Simulation summary

| crystal | space group | case | method | root-mean-square displacement of Pt along one axis at 298 K by PBEsol [Å] |
|---|---|---|---|---|
| Tc₂PdPt₈ | C2/m, No. 12 | element: Pt | PBEsol, harmonic | 0.058 |